Simulation summary

adsorbed RuF5 on Ru(0001) with preadsorbed CH3 at 5.9 per nm², 1.02 nm² surface supercell
functional: rev-vdW-DF2
remark: this method missed its lab check on clean surfaces
adsorption energy (negative if bound): -4.33 eV
change in adsorption energy from the clean surface (positive if weaker): 0.10 eV

W(CO)6/rutile SnO2(110), hydroxylated (terminal OH: 4.7 nm⁻², bridging OH: 4.7 nm⁻²), not dissociated, surface concentration 0.78E14 cm-2
functional: rev-vdW-DF2//r2SCAN+rVV10
remark: not checked against measurements; depends on the slab's thickness
adsorption energy (negative if bound): -0.33 eV

hexafluoroacetylacetone (enol) adsorbed on bare bixbyite In2O3(111), coverage 0.56 per nm², intact
functional: HSE06-D3//r2SCAN+rVV10
remark: not checked against measurements
adsorption energy (negative if bound): -2.39 eV

adsorbed N2O on Rh(111) with preadsorbed CH2CHCH2 at 3.0 per nm², 1.01 nm² surface supercell
functional: r2SCAN+rVV10//rev-vdW-DF2
remark: the same calculation in rev-vdW-DF2 missed its lab check on clean surfaces; the slab's lower magnetic state isn't used
adsorption energy (negative if bound): -0.94 eV
change in adsorption energy from the clean surface (positive if weaker): -0.15 eV

Al(CH3CH(CH2)CH3)Cl2 adsorbed on Al/Ru-terminated RuAl(110)
functional: r2SCAN+rVV10//rev-vdW-DF2
remark: the same calculation in rev-vdW-DF2 missed its lab check; the slab's lower magnetic state isn't used
adsorption energy (negative if bound): -2.90 eV
formation energy (against Al(s), CH4(g), HCl(g) and H2(g)): -2.26 eV

SiMe3Cl adsorbed on chlorinated α-Al2O3(0001), with 5.1 terminal Cl and 5.1 bridging OH per nm², not dissociated, surface concentration 0.73E14 cm-2
functional: HSE06-D3//r2SCAN+rVV10
remark: not checked against measurements
adsorption energy (negative if bound): -0.47 eV

Zr(NEtMe)4 adsorbed on a free monolayer of h-BN, not dissociated, surface concentration 0.74E14 cm-2
functional: r2SCAN+rVV10
remark: not checked against measurements
adsorption energy (negative if bound): -0.79 eV

methanol molecule adsorbed on the clean (110) surface of GaSb, not dissociated, surface concentration 0.63E14 cm-2
functional: HSE06-D3//r2SCAN+rVV10
remark: the same calculation in r2SCAN+rVV10 missed its lab check
adsorption energy (negative if bound): -0.89 eV

SiMe2(NMe2)2 adsorbed on a free monolayer of WS2, not dissociated, surface concentration 0.72E14 cm-2
functional: HSE06-D3//r2SCAN+rVV10
remark: not checked against measurements
adsorption energy (negative if bound): -0.79 eV

SiH2Cl2 adsorbed on Ni/Si-terminated NiSi(111) precovered with 1.9 dmap per nm², 1.54 nm² cell, dmap: 1-dimethylamino-2-propoxide
functional: optB88-vdW//rev-vdW-DF2
remark: the same calculation in rev-vdW-DF2 missed its lab check on clean surfaces; an adsorbed state may be short-lived; only a state on top of the layer, and a chemisorbed one may have been missed; the layer has a lower arrangement that the search missed
adsorption energy (negative if bound): -0.44 eV

NbCl5 on NH-covered TiN(111) (θ = 1 ML NH, next-layer N sites), not dissociated, surface concentration 1.08E14 cm-2
functional: rev-vdW-DF2
remark: not checked against measurements; an idealized termination
adsorption energy (negative if bound): -1.34 eV

SiMe3Cl adsorbed on β-Si3N4(0001) with 6.0 Si-H and 6.0 NH per nm², not dissociated, surface concentration 0.67E14 cm-2
functional: rev-vdW-DF2//r2SCAN+rVV10
remark: not checked against measurements
adsorption energy (negative if bound): -0.46 eV

adsorbed HCOOH on Mo(110) with preadsorbed CO at 7.1 per nm², 1.12 nm² surface supercell
functional: r2SCAN+rVV10//rev-vdW-DF2
remark: the same calculation in rev-vdW-DF2 missed its lab check on clean surfaces
adsorption energy (negative if bound): -1.73 eV
change in adsorption energy from the clean surface (positive if weaker): 0.21 eV

WF6 on alpha-cristobalite SiO2(101) bearing 4.9 surface OCH3 groups per nm², not dissociated, surface concentration 0.61E14 cm-2
functional: rev-vdW-DF2//r2SCAN+rVV10
remark: not checked against measurements
adsorption energy (negative if bound): -0.21 eV

EtOH adsorbed on GaAs(100)-(2×2), ending in As-S pairs, not dissociated, surface concentration 0.78E14 cm-2
functional: r2SCAN+rVV10
remark: not checked against measurements
adsorption energy (negative if bound): -0.61 eV

Pt(MeCp)Me3 adsorbed on fluorinated bixbyite Y2O3(111), with 3.1 bridging F per nm², not dissociated, surface concentration 0.52E14 cm-2
functional: RPBE-D3//r2SCAN+rVV10
remark: not checked against measurements
adsorption energy (negative if bound): -1.09 eV

Al(CH3CH(CH2)CH3)2(iPr-amd) adsorbed on Al-terminated NiAl(100), iPr-amd: N,N'-diisopropylacetamidinate
functional: optB88-vdW//rev-vdW-DF2
remark: the same calculation in rev-vdW-DF2 missed its lab check
adsorption energy (negative if bound): -2.22 eV
formation energy (against Al(s), CH4(g), NH3(g) and H2(g)): 7.90 eV

MoF5 adsorbed on Si-terminated Mo3Si(110) precovered with 5.2 I per nm², 1.35 nm² cell
functional: RPBE//rev-vdW-DF2
remark: the same calculation in rev-vdW-DF2 missed its lab check on clean surfaces
adsorption energy (negative if bound): -0.15 eV

(1,5-cyclooctadiene)(ethylcyclopentadienyl)iridium adsorbed on bare Ir(111), coverage 0.63 per nm², intact
functional: r2SCAN+rVV10
remark: this method missed its lab check; partly dissociated, with a bond stretched by over 18%
adsorption energy (negative if bound): -1.78 eV

SiH3N(CH3)2/Si-terminated CoSi2(111) with an Cl precoverage of 9.0 nm⁻², 1.12 nm² surface supercell
functional: RPBE//rev-vdW-DF2
remark: the same calculation in rev-vdW-DF2 missed its lab check on clean surfaces; the surface itself rearranges; may include a further rebuilding of the surface
adsorption energy (negative if bound): 0.14 eV

adsorbed SiI4 on a bare monoclinic HfO2 (-111) surface, not dissociated, surface concentration 0.76E14 cm-2
functional: HSE06-D3//r2SCAN+rVV10
remark: not checked against measurements; at best metastable, as a reacted form is lower in r2SCAN+rVV10
adsorption energy (negative if bound): -1.49 eV

dicobalt hexacarbonyl tert-butylacetylene adsorbed on Si0.5Ge0.5(100), with OH on each dimer's Si and H on its Ge, on alternate sides of the row, not dissociated, surface concentration 0.41E14 cm-2
functional: rev-vdW-DF2//r2SCAN+rVV10
remark: not checked against measurements; one random arrangement of the alloy
adsorption energy (negative if bound): -0.73 eV

Al(iPr-amd)(CH3)2 adsorbed on Co(0001), iPr-amd: N,N'-diisopropylacetamidinate
functional: rev-vdW-DF2
remark: this method missed its lab check; some starts fell apart, so it may be short-lived
adsorption energy (negative if bound): -1.09 eV
formation energy (against Al(s), CH4(g), NH3(g) and H2(g)): 5.59 eV

GaEt3 adsorbed on bare MgO(100), coverage 0.71 per nm², intact
functional: HSE06-D3//r2SCAN+rVV10
remark: not checked against measurements
adsorption energy (negative if bound): -1.81 eV

SiH2I2/Si-terminated TaSi2(10-12) with an Cl precoverage of 9.2 nm⁻², 1.53 nm² surface supercell
functional: r2SCAN+rVV10//rev-vdW-DF2
remark: the same calculation in rev-vdW-DF2 missed its lab check on clean surfaces; the surface itself rearranges; the layer rearranges into a lower form than its reference; it may split as it lands; may include a further rebuilding of the surface; the layer is metastable
adsorption energy (negative if bound): -0.37 eV

atomic N adsorbed on fluorinated wurtzite ZnO(0001), with 5.6 bridging F per nm², 0.92 adsorbates per nm²
functional: rev-vdW-DF2//r2SCAN+rVV10
remark: not checked against measurements; the slab has an unscreened polarization field; a bond of the surface opens
adsorption energy (negative if bound): -2.00 eV
adsorption energy (against half a free N2 molecule): 3.16 eV

CH3 adsorbed on Ru/Si-terminated CsCl-type RuSi(110) precovered with 16.5 Ru per nm², 0.97 nm² cell
functional: RPBE//rev-vdW-DF2
remark: the same calculation in rev-vdW-DF2 missed its lab check on clean surfaces; the program warned about an electronic state
adsorption energy (negative if bound): -2.17 eV
change in adsorption energy from the clean surface (positive if weaker): -0.83 eV

Cl* on I-precovered, Si-terminated tetragonal MoSi2(112) (5.6 I/nm²), 1.24 nm² surface supercell
functional: r2SCAN+rVV10//rev-vdW-DF2
remark: the same calculation in rev-vdW-DF2 missed its lab check on clean surfaces; the surface itself rearranges; the search may have missed a lower arrangement of the layer
adsorption energy (negative if bound): -3.11 eV
change in adsorption energy from the clean surface (positive if weaker): 0.77 eV

adsorbed SiH3N(CH3)2 on the silicon-terminated (111) surface of NiSi2 already bearing 5.2 CH2CHCH2 per square nanometer, 1.15 nm² surface supercell
functional: r2SCAN+rVV10//rev-vdW-DF2
remark: the same calculation in rev-vdW-DF2 missed its lab check on clean surfaces; the surface itself rearranges; the layer has a lower arrangement that the search missed; the search may have missed a lower arrangement of the layer
adsorption energy (negative if bound): -0.53 eV

RhCl3* on Al/Rh-terminated RhAl(110) precovered with 11.9 H*/nm², 1.01 nm² surface supercell
functional: rev-vdW-DF2
remark: this method missed its lab check on clean surfaces; it may split as it lands
adsorption energy (negative if bound): -4.60 eV

atomic N adsorbed on AlN(10-10), with one OH on each top Al and one H on each top N, coverage 1.08 per nm²
functional: ωB97M-V//r2SCAN+rVV10
remark: not checked against measurements; the surface is metastable, as it has a lower form; a bond of the surface opens
adsorption energy (negative if bound): -1.66 eV
adsorption energy (against half a free N2 molecule): 3.35 eV

dicobalt hexacarbonyl tert-butylacetylene adsorbed on bare hexagonal La2O3(0001), not dissociated, surface concentration 0.83E14 cm-2
functional: HSE06-D3//r2SCAN+rVV10
remark: not checked against measurements
adsorption energy (negative if bound): -2.14 eV